Calculated properties

GeSc5Te5 (100) (space group C2/m), t_film = 6.0 Å | HISS (remark: doubtful: it includes the strain energy of another functional's geometry) | γ_surf: 1.06 J/m^2
NbWMo4 (space group Cmm2), (100) surface, 4.7 Å film | HSE06 (remark: doubtful: it includes the strain energy of another functional's geometry) | γ_surf: 3.64 J/m^2
AlCu4Zn (010) (space group C2/m), t_film = 3.5 Å | LDA (remark: doubtful: it includes the strain energy of another functional's geometry) | γ_surf: 2.16 J/m^2
EuHBr (space group P4/nmm), (100) surface, 4.1 Å film | SevenNet-0 (machine-learned potential) | γ_surf: 0.22 J/m^2
Li2O6RuSn (100) (space group Pnn2), t_film = 7.4 Å | HSE06 (remark: doubtful: it includes the strain energy of another functional's geometry) | γ_surf: 0.59 J/m^2
Ba2Sr6Au (space group Fm-3m), (111) surface, 14.1 Å film | HSE06 (remark: doubtful: it includes the strain energy of another functional's geometry) | γ_surf: 0.31 J/m^2
AuHfIn (11-20) (space group P-6m2), t_film = 4.7 Å | r2SCAN | γ_surf: 1.12 J/m^2
AlFe2Pd8 (001) (space group C2/m), t_film = 11.6 Å | EAM (force field) | γ_surf: 1.94 J/m^2
AuCMn2 (11-20) (space group R-3m), t_film = 4.3 Å | HSE06 (remark: doubtful: it includes the strain energy of another functional's geometry) | γ_surf: 1.53 J/m^2
Au6Bi2Ge (0001) (space group P-3m1), t_film = 17.4 Å | HSE03 (remark: doubtful: it includes the strain energy of another functional's geometry) | γ_surf: 0.59 J/m^2
Ag2BaGeS4 (001) (space group I222), t_film = 4.0 Å | r2SCAN | γ_surf: 0.41 J/m^2
marcasite-type nickel diarsenide (100), t_film = 7.1 Å | r2SCAN+rVV10 (remark: doubtful: it includes the strain energy of another functional's geometry) | γ_surf: 1.58 J/m^2
As2Ga3P (110) (space group C2221), t_film = 5.3 Å | r2SCAN+SOC (remark: doubtful: it includes the strain energy of another functional's geometry) | γ_surf: 0.98 J/m^2
V3W2Mo3 (space group Immm), (100) surface, 4.6 Å film | HISS (remark: doubtful: it includes the strain energy of another functional's geometry) | γ_surf: 3.90 J/m^2
NbO5Ta (010) (space group P21/m), t_film = 9.6 Å | PBEsol | γ_surf: 0.80 J/m^2
Ag2BaSe2SiTe2 (100) (space group C2), t_film = 14.7 Å | r2SCAN+rVV10+SOC (remark: doubtful: it includes the strain energy of another functional's geometry) | γ_surf: 0.37 J/m^2